Simulation summary

BN [F-43m], Mg on B's site, charge +1, spin 1, about C3v symmetry, nucleus: B with 4 N at 1.56 to 1.57 Å, 2.77 Å from the atom with the most spin, mean of 3 alike by r2SCAN on HSE06 geometries (remark: probably depends on the cell's size; in a test radical the isotropic part was over 25% off the all-electron value) -> isotropic ¹¹B hyperfine coupling a -2.65 MHz, axial ¹¹B hyperfine coupling b (A∥ = a + 2b) 0.20 MHz